{"formula": "amorphous InGaZnO4 (cooled at 3 K/ps)", "case": "12 non-hydroxyl O atoms (those within 4 Å of the defect) at interstitial H (charge -1; as a hydroxyl; nearest metals Zn at 2.4 Å, Ga at 2.5 Å, In at 2.6 Å, In at 2.7 Å and Zn at 3.0 Å)", "xc": "r2SCAN", "remark": "not checked against measurements; a learned potential made the glass; it may ionize in a larger cell; metals trap two of the electrons, and in HSE06 such forms are almost never as stable as charge +1; includes a lasting rearrangement of the glass; without the cell's charged background, about 0.2 eV higher per unit of positive charge", "average initial-state O 1s core-level binding energy shift relative to the same atoms in the defect-free structure [eV]": 0.23}